At the the study of a defect (r2SCAN, against HSE06's band edges) level, the Ni interstitial (Ni_i) in La2Hf2O7 pyrochlore shows an energy of formation of the defect with the Fermi energy at the gap centre, in the growth limit that favours it of 2.67 eV and an energy to form the interstitial from its elemental reservoir at a mid-gap Fermi level of 2.67 eV.